{"formula": "LaPtCdCu", "sg": "F-43m, No. 216", "xc": "PBEsol", "E_form [eV per atom]": -0.42}
{"formula": "ZrNbCN", "sg": "R3m, No. 160", "xc": "revTPSS", "remark": "doubtful: it includes the strain energy of another functional's geometry", "E_form [eV per atom]": -1.22}
{"formula": "Ru2GeSi", "sg": "Fm-3m, No. 225", "xc": "r²SCAN", "E_form [eV per atom]": -0.40}
{"formula": "Al3B5N8", "sg": "P3m1, No. 156", "xc": "MACE-MPA-0 (machine-learned potential)", "remark": "doubtful: it includes the strain energy of another functional's geometry", "E_form [eV per atom]": -0.61}
{"formula": "A15 Ti3Sb", "xc": "r²SCAN", "remark": "doubtful: it includes the strain energy of another functional's geometry", "E_form [eV per atom]": -0.42}
{"formula": "Pb2ZrTiO6", "sg": "Amm2, No. 38", "xc": "r²SCAN", "remark": "doubtful: it includes the strain energy of another functional's geometry", "E_form [eV per atom]": -2.66}
{"formula": "Hf4S5Se3", "sg": "Cm, No. 8", "xc": "revPBE", "remark": "doubtful: it includes the strain energy of another functional's geometry", "E_form [eV per atom]": -1.46}
{"formula": "Ta3Nb5C8", "sg": "P3m1", "xc": "PBEsol", "E_form [eV per atom]": -0.23}